DFT results

formula & space group & system & functional & remark & surface energy per unit area [J m-2] \\
\hline
L12-ordered CrPt$_{3}$(111) & - & 8.9 Å thick layer & DFT (PBEsol) & - & 2.1 \\
tetragonal aluminum phosphide(001) & P4$_{2}$/mnm & 11.7 Å thick layer & PBEsol+D3(BJ) & doubtful: it includes the strain energy of another functional's geometry & 1.2 \\
orthorhombic LaMg$_{2}$Pt(010) & Cmcm & 10.3 Å thick layer & mBEEF & doubtful: it includes the strain energy of another functional's geometry & 0.8 \\
tetragonal Au$_{4}$Ni(110) & I4/m & 13.4 Å thick layer & mBEEF & doubtful: it includes the strain energy of another functional's geometry & 1.0 \\
orthorhombic gallium tantalate(010) & Pnc2 & 11.6 Å thick layer & HISS & doubtful: it includes the strain energy of another functional's geometry & 2.0 \\
monoclinic In$_{2}$Sc$_{3}$Se$_{6}$(010) & C2/m & 17.3 Å thick layer & HSEsol & doubtful: it includes the strain energy of another functional's geometry & 0.8 \\
trigonal CNNb$_{2}$Ta$_{2}$(11-20) & P3m1 & 6.2 Å thick layer & HISS & doubtful: it includes the strain energy of another functional's geometry & 3.5 \\
orthorhombic Cd$_{2}$S$_{2}$TeZn(100) & Imm2 & 6.2 Å thick layer & r²SCAN+D4 & doubtful: the cells may differ in a second way, such as a distortion that only some of them made, so their differences needn't come from the stated change & 0.5 \\
tetragonal AgAl$_{3}$Mn$_{2}$(101) & P4/mmm & 10.7 Å thick layer & HSE06 hybrid DFT & doubtful: it includes the strain energy of another functional's geometry & 1.1 \\
orthorhombic CuMnPt$_{3}$(001) & Cmcm & 5.8 Å thick layer & SevenNet-l3i5 (machine-learned potential) & not the ground state & 1.8 \\
tetragonal MoSbTi$_{2}$(110) & P4/mmm & 12.0 Å thick layer & WC & doubtful: it includes the strain energy of another functional's geometry & 1.4 \\
tetragonal silver(II) fluoride(101) & I4/mcm & 3.7 Å thick layer & r²SCAN+SOC & - & 0.3 \\
monoclinic Bi$_{2}$CaO$_{4}$(001) & C2/m & 12.2 Å thick layer & HSE06 hybrid DFT & - & 0.2 \\
tetragonal Mo$_{5}$TaW$_{4}$(101) & P4/mmm & 12.4 Å thick layer & DFT (PBEsol) & - & 3.8 \\
Hf3TaNb2C6 & C2/m & (010) surface, 14.4 Å film & r²SCAN+SOC & doubtful: it includes the strain energy of another functional's geometry & 3.5 \\
cubic Mn$_{2}$SiW(110) & Fm-3m & 8.1 Å thick layer & HISS & doubtful: it includes the strain energy of another functional's geometry & 2.0 \\
ZrTi4 & I4/m & (101) surface, 10.5 Å film & r2SCAN meta-GGA & - & 2.0 \\
tetragonal Cu$_{8}$Pt(001) & I4/mmm & 3.6 Å thick layer & PET-MAD-S 1.6 (machine-learned potential) & - & 1.8 \\
L10 IrTa(110) & - & 6.0 Å thick layer & PET-OMat-S (machine-learned potential) & - & 2.7 \\
tetragonal Pd$_{5}$Sc$_{4}$Y(110) & P4/mmm & 9.4 Å thick layer & r2SCAN meta-GGA & - & 1.2 \\
orthorhombic Cd$_{3}$Se$_{2}$Te(010) & Imm2 & 13.2 Å thick layer & bond-order (force field) & - & 0.7 \\
MgCu4P2 & P42/mnm & (001) surface, 7.4 Å film & DFT (PBEsol) & - & 1.1 \\
Au8Ge & I4/mmm & (110) surface, 6.2 Å film & r²SCAN+SOC & doubtful: it includes the strain energy of another functional's geometry & 1.1 \\
tetragonal PtRh$_{2}$V$_{3}$(110) & P4/mmm & 7.6 Å thick layer & DFT-LDA & doubtful: it includes the strain energy of another functional's geometry & 3.1 \\
Sr4In2Ga & R-3m & (10-11) surface, 14.3 Å film & HSEsol & doubtful: it includes the strain energy of another functional's geometry & 0.7 \\
orthorhombic CoHfSi(001) & Pnma & 10.5 Å thick layer & DFT-LDA & doubtful: it includes the strain energy of another functional's geometry & 3.0 \\
cubic HgPd(001) & P2$_{1}$3 & 10.4 Å thick layer & WC & doubtful: it includes the strain energy of another functional's geometry & 1.3 \\
monoclinic C$_{5}$Ta$_{2}$Ti$_{4}$(110) & C2/m & 4.4 Å thick layer & PET-OMAD-S (machine-learned potential) & - & 3.1 \\
InGa3P2As2 & Cm & (010) surface, 10.0 Å film & BLYP+D3 & doubtful: it includes the strain energy of another functional's geometry & 0.8 \\
orthorhombic Ga$_{2}$IrSc(110) & Cmcm & 11.5 Å thick layer & r2SCAN meta-GGA & - & 1.8 \\
tetragonal Cr$_{2}$Rh$_{3}$Zn(101) & P4/mmm & 8.5 Å thick layer & vdW-DF-C09 & doubtful: it includes the strain energy of another functional's geometry & 2.8 \\
orthorhombic CdO$_{3}$Zn$_{2}$(110) & Cmc2$_{1}$ & 10.1 Å thick layer & PBEsol+D3 & - & 1.4 \\